According to optB86b-vdW on r²SCAN geometries, vacancy-mediated migration of Au in IrAl [#221] (substitutional on the Ir site, paired with V_Ir) (remark: the same calculation in r2SCAN missed its lab check; an upper bound) has an activation energy of diffusion at a fixed vacancy concentration of 4.22 eV. At the PBEsol on r²SCAN geometries level, Sc migration by the vacancy mechanism in TiSi [Pnma] (on Ti's site, paired with a vacancy of Ti, axes b < c < a) (remark: the same calculation in r2SCAN missed its lab check) shows an activation energy of diffusion at a fixed vacancy concentration of 3.21 eV.